First-principles data

DFT (r2SCAN) predicts that Sc2MgNbC in P4/mmm has an absolute value of eQV_zz/h at the magnesium nucleus of 0.433 MHz, a highest Mg NQR frequency of 0.130 MHz, an EFG Vzz (Nb) of -28.7 ×10²¹ V/m², an EFG asymmetry parameter η at the Nb site of 0.00, an absolute value of eQV_zz/h at the niobium nucleus of 222 MHz and a highest Nb NQR frequency of 37.0 MHz.
DFT (r2SCAN) predicts that trigonal Ga3Cu8Sc in P3m1, No. 156 has an interband part of Im ε(ω) at a photon energy of 3 eV of 9.8 and an interband part of Im ε(ω) at a photon energy of 5 eV of 7.3.
r2SCAN+rVV10 predicts that AgOF2 in C2 has a shear modulus of 8.3 GPa, a Young's modulus of 21.4 GPa, a Poisson's ratio of 0.29, a mass density of 4.09 g/cm³, a bulk modulus of 11.7 GPa and a universal anisotropy factor AU of 6.5.
DFT (r2SCAN) gives Sr2CaSi2 in Immm a ΔEf of -0.5 eV/atom.
DFT (r2SCAN) gives orthorhombic Cu3Pd3Fe2 in Immm, No. 71 a shear modulus of 51.1 GPa, a Young's modulus of 139 GPa, a Poisson's ratio of 0.36, a mass density of 9.90 g/cm³, a bulk modulus of 170 GPa and a universal anisotropy factor AU of 3.1.
r2SCAN+rVV10 predicts that triclinic C44H28LiN4 in P-1, No. 2 has a per-atom electron population of the occupied C(2p) states of 2.8, a barycentre of the filled part of the C 2p band referenced to the valence band edge Ev of -5.02 eV, a per-atom electron population of the occupied N(2p) states of 3.6, a barycentre of the filled part of the N 2p band referenced to the valence band edge Ev of -3.56 eV, a per-atom electron population of the occupied H(1s) states of 0.7 and a barycentre of the filled part of the H 1s band referenced to the valence band edge Ev of -6.33 eV.
DFT (r2SCAN) gives orthorhombic FeSrOSe in Cmc21, No. 36 a mean atomic spin moment of iron including its induced spin density of 4 μB.
DFT (r2SCAN) predicts that orthorhombic NbTa2Ti5 in Fmm2, No. 42 has an interband part of Im ε(ω) at a photon energy of 3 eV of 19 and an interband part of Im ε(ω) at a photon energy of 5 eV of 9.8.
DFT (r2SCAN) predicts that monoclinic PdNiCo in C2/m, No. 12 has an average Bader volume of Co of 10.5 Å3, an average Bader volume of Ni of 11.2 Å3 and an average Bader volume of Pd of 15.0 Å3.
r2SCAN+rVV10 gives trigonal BSe in P-3m1, No. 164 a DOS effective mass md* of the conduction band of 1.4 m0, an effective conduction band density of states (300 K) of 4.4e+19 per cm³, an energy difference between the first and second conduction bands of 0.57 eV, a hole mass of 0.57 m0, a valence band DOS mass of 0.87 m0 and an effective valence band density of states (300 K) of 2e+19 per cm³.
r2SCAN shifted to the HSE06 gap gives KZr(HPO4)(PO4) in P2/c a long-wavelength refractive index of 1.60, an ε_inf of 2.55, a n(589 nm) of 1.61, a birefringence in the long-wavelength limit of 0.022, a birefringence at 589 nm of 0.024 and an Abbe number Vd of 52.
r2SCAN+rVV10 shifted to the HSE06 gap predicts that monoclinic Sn2In2Se5 in C2/m, No. 12 has a theoretical absorption threshold measured from the band-gap energy of 0.12 eV, a direct absorption onset at α = 10 μm⁻¹ of 1.25 eV, a direct contribution to the absorption coefficient at 589 nm of 32 per μm and a η_max of an ideal 0.5 μm thick solar cell (direct transitions only) of 14.9 %.
DFT (r2SCAN) predicts that monoclinic Pu2PaLi3S6 in C2/m, No. 12 has a plasma frequency of 0.68 eV, a Fermi velocity vF (rms) of 0.86 ×10⁵ m/s, a ρ0λ product of 102 ×10⁻¹⁶ Ω m², a lowest free-carrier plasma energy of 0.46 eV, a ħω_p (max) of 0.79 eV and an electrical resistivity times electron mean free path (ρ·λ) for transport along the best axis of 73.3 ×10⁻¹⁶ Ω m².
hybrid DFT (HSE06) gives triclinic Cr2CuO6 in P-1, No. 2 a largest unsigned sphere-projected magnetic moment among chromium sites of 0.83 μB, a largest unsigned sphere-projected magnetic moment among copper sites of 0.72 μB and a largest unsigned sphere-projected magnetic moment among oxygen sites of 0.16 μB.
r2SCAN+U gives Mo(S2O5)(SO4) in Cc a Curie-Weiss temperature θCW of -2.0 K.
DFT (r2SCAN) predicts that Nd10S19 in P42/n has a ΔEf of -2.1 eV/atom.
DFT (r2SCAN) predicts that Pb13O10Br6 in C2/c has an electron band mass of 0.50 m0.
DFT (r2SCAN) predicts that tetragonal SnAuCu2Se4 in I-42m, No. 121 has a density of states at the Fermi energy of 0.51 per eV per atom.
DFT (r2SCAN) predicts that monoclinic TiCr2Ag3Se6 in C2/m, No. 12 has a chromium site moment of 2.85 μB and a titanium site moment of -0.74 μB.
DFT (r2SCAN) predicts that hexagonal Cu19La5P12 in P-62m, No. 189 has a product of resistivity and electron mean free path along the least favourable axis of 64.5 ×10⁻¹⁶ Ω m².
DFT (r2SCAN) predicts that orthorhombic In9Ni4Nd11 in Cmmm, No. 65 has a closest Nd–Ni contact distance of 2.82 Å, a closest Ni–In contact distance of 2.98 Å and a closest Nd–In contact distance of 3.24 Å.
r2SCAN+rVV10 predicts that monoclinic Np2NaK3Te6 in C2/m, No. 12 has a closest Np–Te contact distance of 3.07 Å, a closest Na–Te contact distance of 3.23 Å and a closest K–Te contact distance of 3.41 Å.
r2SCAN+U predicts that rhombohedral Mn2K3O8 in R-3m, No. 166 has a reflectance dip wavelength of 460 nm and a reflectivity at the bottom of the spectral dip of 15 %.
DFT (r2SCAN) predicts that tetragonal Fe2HoSi2 in I4/mmm, No. 139 has a volume-specific absorption cross-section σ_abs/V of a small sphere in H₂O (400–700 nm) of 17 μm²/μm³ and a volume-specific absorption cross-section σ_abs/V of a small sphere in H₂O (700–1350 nm) of 6.7 μm²/μm³.
DFT (r2SCAN) predicts that orthorhombic PdZr3O in Cmcm, No. 63 has a colour parameter L* of 81, an a* value of -2, a b* value of 4 and a chroma in the CIE L*a*b* colour space of 4.
r2SCAN+rVV10 gives KVS3 in P21/m a mean Bader charge on potassium atoms of 0.84 e, a mean Bader charge on vanadium atoms of 1.63 e and a mean Bader charge on sulfur atoms of -0.82 e.
DFT (r2SCAN) gives orthorhombic Hf3ScN in Pmn21, No. 31 an interband ε2 averaged over 800–2500 nm of 34.
DFT (r2SCAN) gives monoclinic BaTeS2O8 in C2/m, No. 12 a theoretical Eg^dir of 2.66 eV and a theoretical electronic band gap Eg with SOC included of 2.61 eV.
DFT (r2SCAN) predicts that hexagonal HfS in P63/mmc, No. 194 has a ΔEf of -1.5 eV/atom.
DFT (r2SCAN) gives RbNH2SO3 in Pbca a mean Bader charge on rubidium atoms of 0.91 e, a mean Bader charge on nitrogen atoms of -1.39 e, a mean Bader charge on hydrogen atoms of 0.46 e, a mean Bader charge on sulfur atoms of 3.87 e and a mean Bader charge on oxygen atoms of -1.43 e.
r2SCAN+rVV10 predicts that triclinic Sr2B2S5 in P1, No. 1 has a closest B–S contact distance of 1.79 Å and a closest Sr–S contact distance of 2.95 Å.
DFT (r2SCAN) predicts that LuMnSi in Pnma has a colour parameter L* of 73, an a* value of -1, a b* value of -3 and a chroma in the CIE L*a*b* colour space of 3.